gas-phase reaction Sn(OiPr)4 + H2S → Sn(OiPr)3(SH) + iPrOH
functional: transition-state theory on PBE0-D3(BJ)
remark: not checked against measurements; the barrier from the reactants' complex may be much higher
log10 of the rate per molecule in s⁻¹ under 100 Pa of the co-reactant (200 °C): 3.4
log10 of the rate per molecule in s⁻¹ under 100 Pa of the co-reactant (300 °C): 3.3
log10 of the rate per molecule in s⁻¹ under 100 Pa of the co-reactant (400 °C): 3.3

non-crystalline InGaZnO4, In atom (bonded to 5 O at 2.04 to 2.29 Å), melt-quench model no. 1, without defects
functional: r2SCAN with semicore states
remark: such values missed their lab check, which had only other elements; a learned potential made the glass
quadrupole coupling C_Q of ¹¹⁵In: 304 MHz

sinoite (disilicon dinitride oxide), O_{N}–v_{Si}, charge -2, spin 1/2, about C1 symmetry, nucleus: Si with 3 N at 1.64 to 1.77 Å and 1 O at 1.65 Å, 3.08 Å from the atom with the most spin
functional: PBEsol on HSE06 geometries
net spin on the atom (in its Voronoi cell): 0.002 electrons

TiSi(210) surface reaction HCN* → CN* + H* (Si-terminated slab, cell edges b < c < a)
functional: harmonic transition-state theory on rev-vdW-DF2
remark: this method missed its lab check on barriers
log10 of the forward rate constant in s⁻¹ (200 °C): 4.1
log10 of the forward rate constant in s⁻¹ (300 °C): 5.7
log10 of the forward rate constant in s⁻¹ (400 °C): 6.9
log10 of the backward rate constant in s⁻¹ (300 °C, per site at unit coverages): 7.1
log10 of the reaction probability per collision from the gas (300 °C): 0.0

hafnia (space group Pca2_1), O-vacancy-assisted migration of O-site C, path: the lowest for long-range travel along one line, charge -2
functional: r²SCAN
remark: a rival form or path lies close; not checked against measurements
migration barrier at a hydrostatic volume change of -1.5%: 3.092 eV
migration barrier at a hydrostatic volume change of +1.5%: 2.983 eV
migration barrier at -1% strain under uniaxial stress along [100]: 3.092 eV
migration barrier at +1% strain under uniaxial stress along [100]: 2.974 eV

gas-phase ligand exchange between GaF3 and SiH2Cl2 to form GaHF2 and SiHCl2F
functional: PBE0-D3(BJ)//ωB97X-D3(BJ)
remark: not checked against measurements
activation enthalpy at 298 K (from separated reactants, singlet path): 0.6 kJ/mol

isolated neutral Ca–Cd atom pair, lowest unrestricted SCF solution located
functional: scalar-relativistic r2SCAN
net number of unpaired spins (0.6 Å apart): 2
net number of unpaired spins (0.7 Å apart): 2
net number of unpaired spins (0.8 Å apart): 2
net number of unpaired spins (0.9 Å apart): 2
net number of unpaired spins (1 Å apart): 2
net number of unpaired spins (1.1 Å apart): 2

amorphous oxide of In and Ga in the atomic ratio 1:5, Ga atom (with a share of the trapped electrons; neighbours O at 1.85, 1.90, 2.04 and 2.31 Å; nearest metal Ga at 2.46 Å; 1.59 Å from the defect) at an O vacancy (charge 0; the missing O was bonded to 3 Ga; nearest metals Ga at 1.5 Å, Ga at 1.6 Å, Ga at 2.2 Å, Ga at 3.5 Å and Ga at 3.9 Å)
functional: LAK on r2SCAN geometries
remark: such values missed their lab check; a learned potential made the glass
quadrupole coupling C_Q of ⁷¹Ga: -26.2 MHz
field-gradient asymmetry η: 0.86

the reaction SiH4* + Br* → SiH3* + HBr* on Si-terminated tetragonal WSi2(112)
functional: rev-vdW-DF2
remark: not checked against measurements
reaction energy (each species adsorbed separately): 0.70 eV

Σ5 (001) twist grain boundary in fcc Au
functional: r²SCAN
remark: not checked against measurements
work of separation: 1.80 J/m²

alpha-aluminum oxide, N_{O}–v_{Al}, charge -3, spin 1/2, about C1 symmetry, nucleus: Al with 6 O at 1.91 to 1.92 Å, part of the defect, 3.71 Å from the atom with the most spin
functional: r2SCAN on HSE06 geometries
remark: the isotropic part lacks core polarization
isotropic ²⁷Al hyperfine coupling a: -0.34 MHz
axial ²⁷Al hyperfine coupling b (A∥ = a + 2b): 0.41 MHz

beta-silicon nitride (space group P6_3/m), S_{N} center, charge -2, spin 1/2, on the N site with 3 Si at a mean 1.74 Å, about C1 symmetry, nucleus: Si with 3 N at 1.80 to 1.87 Å, 1 S at 2.22 Å and 1 Si at 2.44 Å, 2.87 Å from the atom with the most spin
functional: PBEsol on HSE06 geometries
remark: this charge is never the stable one
net spin on the atom (in its Voronoi cell): 0.119 electrons

tungsten (space group Im-3m), substitutional Zr on the W site at the maximum of the generalized stacking fault energy (GSFE) curve for 1/2[11-1] slip on the (112) plane
functional: r²SCAN
remark: not checked against measurements
segregation energy (on the site nearest the fault plane, negative if bound): -0.393 eV

an O vacancy holding one H in amorphous In-Ga-Zn oxide (In:Ga:Zn = 1:3:2), charge -1, with H bonded to Ga at 1.70 Å, Zn at 1.85 Å, and 2.45 Å from the nearest O
functional: r²SCAN
remark: a learned potential made the glass; this method's wavenumbers just missed their lab check
highest harmonic wavenumber of H: 1401 cm-1
Bader charge of H: -0.49 e

copper (space group Fm-3m), (320)-oriented surface, vicinal to (110), no surface reconstruction
functional: PBEsol
remark: not checked against measurements
surface energy: 1.97 J/m²
expt.: Cu (Fm-3m): mean surface energy = 1.65 J/m²

wurtzite-structure GaN containing 8.33 at.% calcium and 4.17 at.% tantalum relative to total cations, zero stress, single Ga42Ca4Ta2N48 SQS, lowest-energy unconstrained switching path found, 48 f.u. reversed
functional: HSE06 on r2SCAN+rVV10 geometries
calculated band gap (at the transition state): 2.72 eV